{"formula": "gas-phase dissociation Ge(OH)(acac) → Ge(acac) + OH", "case": "acac: acetylacetonato", "xc": "ωB97M-V//ωB97X-D3(BJ)", "remark": "not checked against measurements", "bond dissociation energy at 0 K [eV]": 4.45}